{"formula": "amorphous In-Ga-Zn oxide (In:Ga:Zn = 2:1:2)", "case": "Ga atom (bonded to 4 O; 2.31 Å from the defect) at interstitial H (charge -1; as a hydroxyl; nearest metals Ga at 2.3 Å, Zn at 2.4 Å, In at 2.9 Å, Zn at 3.1 Å and In at 3.3 Å)", "xc": "LAK on r2SCAN geometries", "remark": "such values missed their lab check; a learned potential made the glass; the structure isn't a minimum in HSE06; metals trap two of the electrons, and in HSE06 such forms are almost never as stable as charge +1; includes a lasting rearrangement of the glass; the sign means little, as η is near 1", "gallium-71 quadrupolar coupling C_Q [MHz]": 7.1}
{"formula": "wet-etch step in which aqueous H2PO4⁻ breaks the Si-O bond of Si(OH)2-O in a Si(OH)2O(SiH2O)2 ring model of strained SiO2", "case": "plus 3 explicit H2O, etchant conc. 1 M, proceeding associatively", "xc": "r2SCAN-D4/SMD//B3LYP-D4", "remark": "this method missed its lab check", "Gibbs free energy of activation ΔG‡ at 25 °C for the greatest climb from the reactants or any previously reached minimum [kJ/mol]": 50.3, "log₁₀(k_TST/s⁻¹) per bond (25 °C, [etchant] = 1 M)": 4.0}